First-principles data

[PET-OMat-S (machine-learned potential)] Ge1 Rh1 Te1(001) surface in Pbca, 11.5 Å film: surface energy σ = 0.68 J/m²